Computed values

Au2CaSrF8 (space group I422) / SevenNet-0 (machine-learned potential) / elastic constant C44 27.04 GPa / Poisson's ratio (Hill average) 0.356 / longitudinal speed of sound in a polycrystal 3.924 km/s / transverse speed of sound in a polycrystal 1.856 km/s / elastic Debye temperature 248.3 K
Pt2Ti5Ta (space group P-4m2) / PBEsol / lowest optical phonon at the zone centre (negative if imaginary) 113.4 cm⁻¹
GaCoFeRu (space group P-42m) / LDA / net moment 1.04 μB/atom
Sc5Bi4S (space group Immm) / PBEsol / density of states within about 0.2 eV of the Fermi level 0.330 states/eV per atom
TiZnN2 (space group I-42d) / r²SCAN / energy of formation -1.09 eV/atom
NiTi2ScO6 (space group R3) / HSE06 (remark: doubtful: it includes the strain energy of another functional's geometry) / energy of formation -2.97 eV/atom
CaAgTeBr (space group R-3m) / rev-vdW-DF2 / mean electron mass 0.24 m_e
Pd8Mo (space group I4/mmm), -0.75% biaxial strain in the (001) plane / r²SCAN / energy relative to the unstrained cell 0.984 meV/atom / mean in-plane stress, positive in tension -1.592 GPa
In4NSb3 (space group P3m1) / PBEsol / volume 29.4 Å³/atom
CsK2NiF6 (space group P-1) / PBE+U / energy of formation -2.62 eV/atom
Mo5Ti3 (space group P4/mmm) / PBEsol / density of states within about 0.2 eV of the Fermi level 1.024 states/eV per atom
Bi2Se2ICl (space group P3m1) / r²SCAN+D3(BJ) / volume 32.2 Å³/atom
ZnSnSe2 (space group P3m1) / vdW-DF2 / energy of formation -0.49 eV/atom
La3YLu2O9 (space group P3m1), +0.5% uniaxial strain along [0001] / PBE0 / calculated band gap 6.10 eV
Pt8Ir4AlTaTi2 (space group Fmm2) / PBEsol / volume 14.6 Å³/atom
CuCo7 (space group Fm-3m) / BEEF-vdW / elastic constant C44 123.2 GPa / largest spin moment on one atom 1.711 μB / Poisson's ratio (Hill average) 0.306 / longitudinal speed of sound in a polycrystal 5.748 km/s / transverse speed of sound in a polycrystal 3.036 km/s / elastic Debye temperature 452.0 K